Simulation summary

HSE06 on r²SCAN geometries predicts that a Zn atom (bonded to 4 O at 1.97 to 2.06 Å) in non-crystalline InGaZnO<sub>4</sub> formed by cooling at 3 kelvin per picosecond (quenched structure 4, no defects) (remark: such values missed their lab check; a learned potential made the glass) has a ⁶⁷Zn NQCC (C_Q) of 25.1 MHz. r²SCAN gives a Zn atom (neighbours O at 1.93, 1.98 and 2.00 Å; H at 1.69 Å; nearest metal Zn at 2.79 Å; 1.69 Å from the defect) at an O vacancy holding two H (charge +2; as one H on metal and a hydroxyl; the missing O was bonded to 1 In and 3 Zn; nearest metals Zn at 1.9 Å, Zn at 1.9 Å, In at 2.4 Å, Zn at 2.5 Å and Zn at 3.0 Å) in indium zinc oxide (amorphous, 1 In per 3 Zn) (remark: such values missed their lab check; a learned potential made the glass; the sign means little, as η is near 1) a ⁶⁷Zn NQCC (C_Q) of -10.8 MHz and an EFG asymmetry parameter η of 0.97.